Simulation summary

formula, system, method, remark, "effective d33 of a film clamped by its substrate, along the film normal [pm/V]"
Ca-Si co-doped wurtzite AlN with 16.7% Ca and 16.7% Si on the cation sites, "(0001) film at +3% biaxial strain, one quasi-random Al32Ca8Si8N48 cell, single domain", r2SCAN+rVV10, this method missed its lab check, 6.79
polar orthorhombic (Pca21) ZrO2 with Si on 6.25% of the cation sites, "(111) film at -1% biaxial strain, one quasi-random Zr30Si2O64 cell, single domain, axis 1 the long one and 3 along the polarization as counted from fluorite", GGA-PBEsol, not checked against measurements, -5.40
Sn-doped polar orthorhombic Hf0.5Zr0.5O2 (Pca2₁) with Sn on 6.25% of cation sites, "(001) film at +2% biaxial strain, one quasi-random Hf15Zr15Sn2O64 cell, single domain, axis 1 the long one and 3 along the polarization as counted from fluorite", DFT-LDA, not checked against measurements, -7.22
"GaN (wurtzite), Sc content 8.33% of cation sites", "(0001) film at +3% biaxial strain, one quasi-random Ga44Sc4N48 cell, single domain", r²SCAN, the same calculation in r2SCAN+rVV10 missed its lab check, 4.94
"Pca2₁ ZrO2 with 6.25% La on cation sites, compensated by vacancies on 1.56% of O sites", "(001) film at +2% biaxial strain, one quasi-random Zr30La2O63 cell, single domain, axis 1 the long one and 3 along the polarization as counted from fluorite", r²SCAN, not checked against measurements, -6.83
polar o-phase of Hf0.5Zr0.5O2 (Pca2₁), "(111) film at +1% biaxial strain, one quasi-random Hf16Zr16O64 cell, single domain, axis 1 the long one and 3 along the polarization as counted from fluorite", DFT-LDA, not checked against measurements, -1.33
wurtzite GaN with B on 4.17% of the cation sites, "(0001) film at -3% biaxial strain, one quasi-random Ga46B2N48 cell, single domain", DFT-LDA, the same calculation in r2SCAN+rVV10 missed its lab check, 0.95
polar orthorhombic (Pca21) ZrO2 with Ga on 6.25% of the cation sites and compensating vacancies on 1.56% of the O sites, "(111) film at +2% biaxial strain, one quasi-random Zr30Ga2O63 cell, single domain, axis 1 the long one and 3 along the polarization as counted from fluorite", r2SCAN+rVV10, not checked against measurements, 2.51